Computed values

* Sc2C [P-3m1], Au on the Sc site, on 1 of 18 sublattice sites: HSE (remark: doubtful: it includes the strain energy of another functional's geometry) substitution energy 1.23 eV
* Sr2SbNO3 [Cmcm]: r²SCAN mean electron effective mass 0.38 m_e
* MgCd2SnO4 [Amm2], neutral Mg on the Cd site, 32-atom supercell: GW (G₀W₀@r2SCAN) (remark: doubtful: a label or description may not fit the structure that was computed) calculated widest gap near the Fermi level 1.533 eV
* Au3Ag2In4(11-20) surface [P3m1], 6.7 Å thin film: WC (remark: doubtful) density of states within about 0.2 eV of the Fermi level 0.459 states/eV per atom
* BaSrCu2S2F2 [P4mm], neutral Cu vacancy, 32-atom cell, μ_i = μ_i(pure element): GGA-PBEsol formation energy 0.33 eV
* La8SnSb3Te4 [R-3m], neutral B interstitial, 32-atom cell, from the pure elements: DFT-LDA (remark: doubtful: it includes the strain energy of another functional's geometry) formation energy 2.21 eV
* Ru2Rh3Pt4 [C2/m]: optB88-vdW (remark: doubtful: it includes the strain energy of another functional's geometry) formation energy -0.01 eV/atom
* VW2Ge3Si3 [I4mm]: r²SCAN lattice constant a 3.242 Å, lattice constant c 23.96 Å, density 9.508 g/cm³, mean distance to the nearest neighbour 2.591 Å, shortest distance between two atoms 2.516 Å
* CrSnO2 [P63/mmc], neutral Sn vacancy, 32-atom cell, from the pure elements: DFT-LDA (remark: doubtful: it includes the strain energy of another functional's geometry) formation energy 0.94 eV
* KHfO3 [C2/m], neutral O vacancy (3-fold site), 40-atom cell, from the pure elements: rev-vdW-DF2 (remark: doubtful: it includes the strain energy of another functional's geometry) formation energy 6.92 eV
* BaCaCdSb2 [Cmc21]: GGA-PBEsol (remark: without LO-TO splitting) highest zone-center phonon frequency 215 cm-1
* Ge2ZrF8 [C2/m], O on the F site (site 3 of 3), on 1 of 32 sublattice sites: DFT-LDA net spin moment of the cell 1 μB, largest spin moment on one atom 0.694 μB
* SrSiO3(010) surface [Pna2_1], 11.3 Å thin film: HSE12s ionization energy 6.79 eV
* In2GaNSb2 [P3m1], (11-20) surface, 6.2 Å film: HSE (remark: doubtful: this k-mesh is coarse for a metal) electron affinity 4.36 eV
* Ni8Cu3 [C2/m]: PBEsol+DMFT largest lasting moment of a d shell in the paramagnet 0.305 μB, largest instantaneous moment of a d shell 1.029 μB, mass enhancement of the quasiparticles 2.204
* Cd2Zn2SeTe3 [P3m1], Sb on the Te site (site 2 of 3), on 1 of 12 sublattice sites: r²SCAN calculated widest gap near the Fermi level 0.273 eV
* 8H-SiC, In on the Si site (site 3 of 4), 12.5% In doping: HSE (remark: doubtful: a missing or small moment may come from starting with too little spin, or none) calculated widest gap near the Fermi level 0.450 eV, net spin moment of the cell 0.000 μB, largest spin moment on one atom 0.000 μB; vs experiment: undoped SiC (8H, P63mc): band gap = 2.86 eV (indirect, exciton gap)
* Hf4AuS8 [F-43m], (001) surface, 15.6 Å film: GGA-PBEsol density of states within about 0.2 eV of the Fermi level 0.297 states/eV per atom
* WGe2 [I4/mmm], Mn on the Ge site, on 1 of 18 sublattice sites: OFR2 density of states within about 0.4 eV of the Fermi level 0.293 states/eV per atom, spin polarisation near the Fermi level 17.14 %, net spin moment of the cell 3.559 μB, largest spin moment on one atom 3.447 μB
* FeSi-type RuGe, Co on the Ru site, on 1 of 16 sublattice sites: r²SCAN substitution energy 0.37 eV
* Ni2GeO4 [Fd-3m], Ta on the Ge site, on 1 of 4 sublattice sites: r2SCAN+rVV10 net spin moment of the cell 15.04 μB, largest spin moment on one atom 1.628 μB
* RhPt5Zn6 [P2/m], neutral Pt vacancy (next to 4 Pt and 8 Zn), 24-atom cell: GGA-PBEsol density of states within about 0.4 eV of the Fermi level 0.284 states/eV per atom
* TlSbO4(010) surface [Cmmm], 10.8 Å thin film: HSE ionization energy 8.38 eV
* orthorhombic HgO, Fe on the Hg site, on 1 of 16 sublattice sites: TASK (remark: doubtful: the moment doesn't fit the electron count, so bands are partly filled on this k-mesh) net spin moment of the cell 4.962 μB, largest spin moment on one atom 4.107 μB
* K2Sc2Bi2Se [I4/mmm]: TM density of states within about 0.4 eV of the Fermi level 0.298 states/eV per atom
* Sr2TlInI6 [R3], neutral Sr vacancy (site 1 of 2), 30-atom cell, μ_i = μ_i(pure element): HSE formation energy 4.81 eV
* RbAgPtF6 [P312]: r²SCAN formation energy -1.89 eV/atom
* RuCuZn2(110) surface [Fm-3m], 6.2 Å thin film: rev-vdW-DF2 (remark: doubtful: it includes the strain energy of another functional's geometry) surface energy 1.70 J/m2
* Fe2ZrO5 [Cmcm]: HSE calculated widest gap near the Fermi level 3.477 eV, calculated gap between filled and empty levels 3.477 eV, largest spin moment on one atom 4.104 μB
* Sr6Se2Te3S [Cm]: GGA-PBEsol (remark: doubtful: it relaxed to a cell whose proportions differ from the given one's by over 8%) hole mass (harmonic mean over directions) 0.405 m_e, energy of mixing from Sr3SeTe2 and Sr3SeS2 in the P-3m1 structure 18.37 meV/atom
* Co3Ni(100) surface [Pmmn], 11.9 Å thin film: TM density of states within about 0.2 eV of the Fermi level 0.757 states/eV per atom, spin polarisation near the Fermi level -65.94 %, largest spin moment on one atom 1.797 μB
* MgTiZn [P4/nmm]: PET-MAD-S 1.6 (machine-learned potential) formation energy -0.13 eV/atom